## Y2PBr2 in R-3m
r2SCAN+rVV10 results
intermediate principal plasma energy normalized to the largest: 1

## Na3Bi4Sb in P4/mmm
r2SCAN+rVV10 results
intermediate principal plasma energy normalized to the largest: 1

## Cs3Pt2Ge2Br in Cmcm, wavelength: 633, thickness: 10
r2SCAN+rVV10 results
intermediate principal plasma energy normalized to the largest: 0.12
localized surface plasmon resonance quality factor −ε_1/ε_2 at 633 nm: 0.00
hyperbolic window width ΔE: 1.65 eV

## AcCBr in C2/m
r2SCAN+rVV10 results
intermediate principal plasma energy normalized to the largest: 0.70